- LiTi2N3 (C2/m): r2SCAN meta-GGA net moment 0.0 μB/atom
- CsCuF4 (I4/mcm): r²SCAN+rVV10 net moment 0.0 μB/atom
- Li2EuSn (Fm-3m): r²SCAN+rVV10 net moment 1.8 μB/atom
- ZrSnCl6 (P-31c): r2SCAN meta-GGA net moment 0.0 μB/atom
- SmSI (Pca21): DFT (PBE) (remark: 4f moments left out) net moment 0.0 μB/atom
- CdZn(OH)4 (Pm): r²SCAN+D4 net moment 0.0 μB/atom
- YFeI (P63/mmc): r²SCAN+rVV10 (remark: the magnetic order is undecided) net moment 0.4 μB/atom
- LuBiSeS2 (R3m): optB86b-vdW net moment 0.0 μB/atom
- Rb2K2OF2 (Cmmm): r2SCAN meta-GGA net moment 0.0 μB/atom
- Sr2RhO4 (Cmce): r2SCAN meta-GGA net moment 0.1 μB/atom
- Y7FeGe (Immm): DFT (PBE) net moment 0.1 μB/atom
- PaV2O6 (P-31m): r2SCAN meta-GGA (remark: the magnetic order is undecided) net moment 0.3 μB/atom